Calculated properties

AuV$_4$AsN$_2$ in P$\bar{6}$m2, (11$\bar{2}$0) surface plane, film thickness 6.0 Å by WC (remark: doubtful: it includes the strain energy of another functional's geometry) => surface energy 2.20 J m-2
CaMn4Ge6 in I-42m, (001) surface, 4.4 Å film by DFT (r2SCAN) (remark: doubtful) => surface energy 0.80 J m-2
Zn$_4$Cu$_2$La in I4/mmm, (101) surface plane, film thickness 4.0 Å by DFT (r2SCAN) => surface energy 1.34 J m-2
RhNaSe$_2$ in R$\bar{3}$m, (11$\bar{2}$0) surface plane, film thickness 7.6 Å by TM (remark: doubtful: it includes the strain energy of another functional's geometry) => surface energy 0.96 J m-2
AlCoLa in C2/m, (010) surface plane, film thickness 8.9 Å by WC (remark: doubtful: it includes the strain energy of another functional's geometry) => surface energy 1.57 J m-2
Li5CuO4 in P-1, (100) surface, 6.6 Å film by DFT (r2SCAN) => surface energy 0.66 J m-2
Cu in R$\bar{3}$m, (10$\bar{1}$1) surface plane, film thickness 10.8 Å by EAM (force field) => surface energy 1.30 J m-2 [measured: Cu (Fm-3m): mean surface energy 1.65 J/m² (solid-vapor)]
MgCo5Ga4 in P4/mmm, (110) surface, 8.1 Å film by hybrid DFT (HSE06) (remark: doubtful: it includes the strain energy of another functional's geometry) => surface energy 0.29 J m-2
CuZrGe in Pnma, (001) surface plane, film thickness 11.0 Å by DFT (r2SCAN) => surface energy 2.15 J m-2
VK$_2$Br$_6$ in C2/m, (001) surface plane, film thickness 11.8 Å by MACE-MPA-0 (machine-learned potential) => surface energy 0.02 J m-2
La2Se3 in P21/m, (110) surface, 11.3 Å film by DFT (LDA) (remark: doubtful: it includes the strain energy of another functional's geometry) => surface energy 0.74 J m-2
Pt$_3$Ti$_2$ in Cmcm, (010) surface plane, film thickness 9.5 Å by hybrid DFT (HSE06) (remark: doubtful: it includes the strain energy of another functional's geometry) => surface energy 1.72 J m-2
Ga$_2$Ru$_2$Sc in P4/mbm, (100) surface plane, film thickness 14.1 Å by DFT-PBEsol => surface energy 2.24 J m-2
ordered MgPbSe$_{1.5}$Te$_{0.5}$ in P1, (010) surface plane, film thickness 10.4 Å by r²SCAN+SOC (remark: doubtful: it includes the strain energy of another functional's geometry) => surface energy 0.41 J m-2
SnIn$_6$Au$_2$ in P$\bar{3}$m1, (10$\bar{1}$0) surface plane, film thickness 4.0 Å by DFT-PBEsol => surface energy 0.70 J m-2
TaPt2 in Cmcm, (001) surface, 11.8 Å film by DFT-PBEsol => surface energy 2.07 J m-2
ThCr2Si2-type Ru$_2$BaAs$_2$, (101) surface plane, film thickness 3.9 Å by PET-OMAD-S (machine-learned potential) => surface energy 1.34 J m-2
CuPdHf$_4$ in P4/mmm, (110) surface plane, film thickness 6.7 Å by PET-MAD-S 1.6 (machine-learned potential) => surface energy 2.07 J m-2
Zr3ZnO in Cmcm, (110) surface, 12.9 Å film by BEEF-vdW (remark: doubtful: it includes the strain energy of another functional's geometry) => surface energy 1.80 J m-2
Al$_2$Ni$_2$CoTi in Cmmm, (010) surface plane, film thickness 12.4 Å by PET-OMat-S (machine-learned potential) => surface energy 1.38 J m-2
WMo6 in I4/mmm, (001) surface, 11.0 Å film by DFT-PBEsol => surface energy 3.64 J m-2
Cs4ZnAs2 in R-3m, (11-20) surface, 12.3 Å film by DFT (r2SCAN) => surface energy 0.23 J m-2
La$_2$CaO$_2$ in I4/mmm, (101) surface plane, film thickness 12.0 Å by DFT-PBEsol => surface energy 0.61 J m-2
W$_4$Ta$_2$Ti in C2/m, (001) surface plane, film thickness 14.2 Å by DFT (r2SCAN) => surface energy 3.58 J m-2